Computed values

Crystal, Symmetry, System, Theory, Remark, net spin moment [Bohr magnetons per atom]
Pb2MnO3, P-3m1, -, PBEsol, -, 0.65
CrCsTe2, R3m, -, MGGAC, -, 0.75
NbNiO3, R-3c, -, HSE06, -, 0.20
UAs2, Pnma, +1.2% biaxial strain in the (100) plane, HSE06, -, 0.67
PtSn2VS8, P-3m1, same cell size and shape as VSn2PtSe8, HSE06, -, 0.08
BiFeO4, I4_1/a, -, HSE06, -, 0.83
Pb2RuLiO6, R3, -, r2SCAN, doubtful: two programs disagree under PBEsol, 0.13
1T-Gd2CCl2, P-3m1, -, TASK, -, 2.80
Cr2BaO5, Pmmn, under uniaxial strain of +1.5% in the [001] direction, AK13, -, 0.00
Ni3PdFeMn3, P4mm, -, HSE06, -, 2.23
CoCu3Pt4, P4/mmm, -, r2SCAN, -, 0.35
Fe3Co4Ga2, P-3m1, -, HISS, -, 1.69
Ni5Co6Ir, Cmmm, -, HISS, -, 1.38
AlV3Mn2S8, R-3m, same cell size and shape as Mn2Cr3AlS8, PBEsol, -, 0.28
Ir2Pd3PtFe2, Pmmm, -, r2SCAN, -, 1.16
Al2Mn3Si, Cmmm, -, HSEsol, -, 1.74
Fe2SrO6, P6_3/mcm, -, PBEsol+U, not the ground state, 0.67
Eu2AuGe, Fm-3m, +2.25% shear strain between [001] and [110], SCAN, -, 3.35
MgLa2CoO6, R-3, -, SOGGA11, -, 0.10
Pt6Co5Mo, Immm, pressure: 4 GPa, PBEsol, -, 0.74
La2Fe17, R-3m, -, PBEsol, -, 1.61
SrMnP, P4/nmm, at 1.5 GPa, r2SCAN, -, 0.66
NiPt2Lu, P4/mmm, -, MS2, -, 0.15
Co5IrSc6, Cmmm, under uniaxial strain of +1.5% in the [001] direction, r2SCAN, -, 0.11
Ti2FeIr2PdAl2, P-4m2, -, TM, -, 0.07
Mn2C, I4/mcm, -, MS1, -, 0.75
V2ZrHfC2N2, C2/m, -, PBEsol, doubtful, 0.01
Al2Mn, P4/mmm, -, LDA, -, 0.00
Ga2Co4TaSc, P-6m2, -, LDA, -, 0.04
Co2Ir2NiAg, Amm2, spins 120° spiral, PBEsol, -, 0.00
Ni6CrSb, P4/mmm, "uniaxial ε_[110] = +1.6%, ε_⊥ = 0", PBEsol, -, 0.30
Nb2Fe3Pt3, Pmmm, -, r2SCAN, -, 0.50